Calculated properties

Os2HfGe [Fm-3m], without spin polarization by r²SCAN → atomic volume 15.4 Å3/atom
Cs3GaF6 [C2/m] by r²SCAN+rVV10 → density ρ 4.80 g/cm3, cohesive energy per atom 4.16 eV/atom
Ba3LaAs3 [R3c] by r²SCAN+rVV10 → calculated VBM–CBM gap 1.15 eV
Li4Mg2AlSi [R-3m] by HSE06 → density ρ 1.60 g/cm3, energy relative to competing phases 42 meV atom⁻¹
Pt3Pb4Bi [P63/mmc] by r²SCAN → B0 88 GPa
YCd2 [P6/mmm] by r²SCAN → calculated VBM–CBM gap 0.00 eV
KMg4P3 [R-3m] by r²SCAN → formation energy from the elements -0.79 eV/atom
Si(BO3)F [R3] by r²SCAN+rVV10 → formation energy from the elements -2.87 eV/atom
Zr3Be4Te [P-6m2] by r²SCAN → B0 113 GPa
NaTi2Cl6 [P-31m] by rev-vdW-DF2 → calculated VBM–CBM gap 0.00 eV
BaHAt [P4/nmm] by r²SCAN+rVV10 → formation energy from the elements -1.33 eV/atom
(0001) La2CCl2 surface [P-3m1] by r²SCAN+D4 → ionization potential (IP) 5.49 eV
Ca4BiBr5 [C2/m] by r²SCAN → calculated lowest direct bandgap 1.52 eV
Fe3AlO6 [R3] by HSE06 → calculated VBM–CBM gap 3.41 eV
half-Heusler GdPtSb by r²SCAN → density ρ 10.81 g/cm3, energy relative to competing phases -155 meV atom⁻¹, cohesive energy per atom 5.38 eV/atom
NaCdP [P63/mmc] by HSE06 → magnetization M 0.00 μ_B/atom